gaseous AuCl(NH3) (name: amminechlorogold) was studied in binary-encounter-Bethe (BEB) theory on Hartree-Fock orbitals with an ωB97M-V threshold (remark: not checked against measurements; Hartree-Fock's electronic state may differ from DFT's), where its Maxwellian electron-impact ionization rate coefficient at T<sub>e</sub> = 2 eV equals 6.4e-16 m³/s, its Maxwellian electron-impact ionization rate coefficient at T<sub>e</sub> = 3 eV equals 4.3e-15 m³/s, its Maxwellian electron-impact ionization rate coefficient at T<sub>e</sub> = 5 eV equals 2.3e-14 m³/s and its Maxwellian electron-impact ionization rate coefficient at T<sub>e</sub> = 10 eV equals 1e-13 m³/s.
gaseous GaCl(AsH3) (name: (arsine)chlorogallium) was studied in binary-encounter-Bethe (BEB) theory on Hartree-Fock orbitals with an ωB97M-V threshold (remark: not checked against measurements), where its Maxwellian electron-impact ionization rate coefficient at T<sub>e</sub> = 2 eV equals 4.5e-16 m³/s, its Maxwellian electron-impact ionization rate coefficient at T<sub>e</sub> = 3 eV equals 3.4e-15 m³/s, its Maxwellian electron-impact ionization rate coefficient at T<sub>e</sub> = 5 eV equals 2e-14 m³/s and its Maxwellian electron-impact ionization rate coefficient at T<sub>e</sub> = 10 eV equals 9.5e-14 m³/s.